{"compound": "AgZnPS4", "space_group": "I-4", "expt.": "AgZnPS4 (orthorhombic, Pna21): density = 3.829 g/cm³ (calculated from X-ray cell)", "method": "DFT (PBEsol)", "density [g/cm3]": 3.691, "nearest-neighbor distance averaged over all atoms [Å]": 2.158, "cell parameter a [Å]": 5.672, "lattice parameter c [Å]": 9.298, "average S nearest-neighbor distance [Å]": 2.059}